Simulation summary

Compound; Space group; Functional; Calculated band gap [eV]
WNbMo4; P-3m1, no. 164; HSEsol; 0.0
BaV2PdO8; P-3, no. 147; HISS; 4.1
CsOsF6 (cesium hexafluoroosmate(V)); R-3m, no. 166; WC; 1.2
WMo3SSe7; P3m1, no. 156; SCAN; 0.7